Calculated properties

Formula  Symmetry  Theory  Shear modulus G [GPa]  E [GPa]
TeS  P3221  r2SCAN+D4  10  25
tetragonal K₃SrHf₂W₂O₁₂  P-4m2  r2SCAN+rVV10  118  295